Calculated properties

We ran r2SCAN meta-GGA on an O atom (bonded to 2 In and 2 Ga; 3.99 Å from the defect) at an O vacancy holding two H (charge +2; as one H on metal and a hydroxyl; the missing O was bonded to 2 In and 1 Zn; nearest metals In at 2.0 Å, In at 2.3 Å, Zn at 2.7 Å, Ga at 3.4 Å and Ga at 3.6 Å) in amorphous InGaZnO₄ (a-InGaZnO₄) (remark: not checked against measurements; a learned potential made the glass; the structure isn't a minimum in HSE06; without the cell's charged background, about 0.2 eV higher per unit of positive charge; with the core hole its sign may differ) and found that its initial-state oxygen 1s core-electron binding energy minus its mean value in the film without defects is 0.57 eV and its initial-state oxygen 1s core-electron binding energy minus that of the same atom without the defect is -0.03 eV.